Calculated properties

## Na3Pb2La3Se8 in C222, temperature: 300, doping: 18
r2SCAN results
complexity factor with 10¹⁸ holes per cm³ at 300 K: 3.9
peak power factor with holes at 300 K for 10 fs: 8.5 μW/(cm K²)
peak power factor with holes at 300 K for 10 fs along the best axis: 12.9 μW/(cm K²)
ratio of the best axis's peak power factor with holes at 300 K to the worst axis's at that doping: 124.8